First-principles data

tetragonal TiTaMn [I4mm] was studied in r2SCAN meta-GGA, where its shear modulus μ equals 80.9 GPa, its tensile modulus equals 212 GPa, its Poisson's ratio (μ) equals 0.31, its ρ equals 10.6 g/cm³, its modulus of hydrostatic compression equals 189 GPa and its A_U equals 0.80. cubic MgPdAuIn [F4̄3m] was studied in r2SCAN meta-GGA, where its shear modulus μ equals 30.6 GPa, its tensile modulus equals 84.3 GPa, its Poisson's ratio (μ) equals 0.38, its ρ equals 10.5 g/cm³, its modulus of hydrostatic compression equals 114 GPa and its A_U equals 4.1. tetragonal Fe₃Rh₄Ga [P4/mmm] was studied in r2SCAN meta-GGA, where its shear modulus μ equals 86.1 GPa, its tensile modulus equals 228 GPa, its Poisson's ratio (μ) equals 0.32, its ρ equals 10.1 g/cm³, its modulus of hydrostatic compression equals 215 GPa and its A_U equals 0.70. Within r2SCAN meta-GGA, Y4Cu3Ag [Pmmm] is found to have a shear modulus μ of 35.0 GPa, a tensile modulus of 90.7 GPa, a Poisson's ratio (μ) of 0.30, a ρ of 6.30 g/cm³, a modulus of hydrostatic compression of 74.3 GPa and an A_U of 0.01.